compound, case, method, remark, result
the gas-phase insertion MoCl4 + SiHCl → Mo(SiHCl2)Cl3, -, PW6B95-D3(BJ)//ωB97X-D3(BJ), the same calculation in ωB97M-V missed its lab check on transition metals' reaction enthalpies, 298 K reaction enthalpy -206.7 kJ mol⁻¹
low-density a-InGaZnO4 (ρ = 5.53 g/cm³), "Ga atom (neighbours O at 1.82, 1.84, 1.85 and 1.85 Å; nearest metal In at 3.03 Å; 4.74 Å from the defect) at an O vacancy with one H 2.3 Å away (charge 0; as H on metal; the missing O was bonded to 1 Ga and 2 Zn; the metals nearest to the vacant site are Ga at 1.6 Å, Zn at 2.0 Å, Zn at 2.7 Å, Ga at 3.0 Å and Ga at 3.7 Å)", LAK on r2SCAN geometries, a learned potential made the glass; the structure isn't a minimum in HSE06; it may ionize in a larger cell; this form is never the stable one in HSE06, s-like net spin within the atom's PAW radius 0.003 electrons; p component of the local spin magnetization in the PAW sphere 0.002 electrons; net spin of d character in the atom's projector augmented-wave sphere 0.001 electrons
interstitial H in amorphous In-Ga-Zn oxide (In:Ga:Zn = 5:1:6), "162-atom sample no. 3, Fermi level at the conduction band minimum, against ½H2", HISS, a learned potential made the glass; not checked against measurements; includes a lasting rearrangement of the glass, ΔEf of OH adjacent to two trapped electrons at its lowest-energy site (q = -1) -0.13 eV
Ti on Ga's site near the interface of amorphous Al2O3 on β-Ga2O3(-201), distance into β-Ga2O3 from interface 1: 2.3 Å, TASK, one site in one model; shallow levels aren't counted, "stable charge with the Fermi level at the VBM of β-Ga2O3 1 e; lowest-formation-energy charge state, EF at CBM of β-Ga2O3 0.00 e"
cubic BN (F-43m) with S on 6.25% of the N sites (5.3×10²¹ cm⁻³), "periodic array of neutral dopants, at the undoped r2SCAN lattice, no spin-orbit coupling", TASK on r2SCAN geometries, not checked against measurements, band velocity renormalization v/v_undoped at the Fermi surface (corrected for Brillouin-zone folding) 0.94; unfolded-band spectral weight at kF 91 %; S contribution to the band at the Fermi level 14 %; host band weight on the substitution site before doping (at the Fermi surface) 2.1 %
non-crystalline Ga2O3, "O atom (bonded to 3 Ga at 1.83 to 1.89 Å) (the 2nd highest in coupling of 3 such), no defects, quench #6", LAK on r2SCAN geometries, such values missed their lab check; a learned potential made the glass, NQCC C_Q for ¹⁷O 5.85 MHz
fluorinated α-Al2O3 (0001) surface with an F coverage of 10.2 nm⁻², "ligand transfer F* + SiCl4 → Cl* + SiFCl3, which hands Cl to a top Al atom (originally bonded to 2 O and 2 F; already with 1 Cl in place of as many F), lateral cell area of 1.37 nm²", RPBE//r2SCAN+rVV10, not checked against measurements; other bonds change too; the product has a lower form; the starting surface has a lower form, reaction energy from the separated reactants to the separated products 2.40 eV; E_des(product) 0.91 eV
cleavage of the W–O bond by H2SO4 in water for the WO2(OH)-OWO2OH cluster model of WO3, "pathway with the new ligand coordinating to the metal first, 3 additional explicit waters, preformed etchant complex at 1 mol/L", r2SCAN-D4/SMD//B3LYP-D4, "this method missed its lab check; includes the metal's uptake of water; the metal may hold too few waters; forms with a further bridge, which can be much lower, were left out", "ΔGRC relative to isolated reactants (T = 25 °C) -30.5 kJ mol⁻¹; Gibbs free energy of the first transition state (W-O bond formation) relative to the separated reactants at 25 °C -25.3 kJ mol⁻¹; free energy of the second transition state (formation of the W–O bond) relative to the isolated reactants at 25 °C -24.7 kJ mol⁻¹; Gibbs free energy of the second intermediate (bond intact, new non-water ligand on the metal) relative to the separated reactants at 25 °C -48.0 kJ mol⁻¹; relative Gibbs energy of TS3 (W-O scission, 25 °C, separated reactants = 0) -10.0 kJ mol⁻¹"